Computed values

Calculations on monoclinic RbLiSnTe2 (C2/m) with r²SCAN+rVV10 yield a ⟨q_Bader⟩(Rb) of 0.80 e, a ⟨q_Bader⟩(Li) of 0.87 e, a ⟨q_Bader⟩(Sn) of 0.50 e and a ⟨q_Bader⟩(Te) of -1.09 e.